Simulation summary

Gd_{As} in As2Se3 (C2/m) (4i site, CN = 6 (Se), mean d = 2.68 Å) was studied in DD-RSH-CAM (remark: this charge state isn't settled), where its distance from the Gd atom to its nearest neighbour, Se (charge 0) equals 2.83 Å, its displacement of the Gd atom from the lattice site (charge 0) equals 0.21 Å, its distance from the Gd atom to its nearest neighbour, Se (charge -2) equals 2.82 Å and its displacement of the Gd atom from the lattice site (charge -2) equals 0.22 Å.